DFT results

PbGe2I6 [P-31m], interstitial hydrogen (H_i) | the study of a defect in DD-RSH-CAM (with r2SCAN+rVV10's lattice and size correction) | interstitial H donor level below the CBM (DD-RSH-CAM): 1.67 eV | acceptor charge transition level (CTL) of the defect above EV in DD-RSH-CAM: 1.33 eV | depth of the deepest CTL from the closest band edge (DD-RSH-CAM functional): 1.33 eV | E_f(H_i⁺) at the VBM (DD-RSH-CAM, relative to H2 gas): 0.46 eV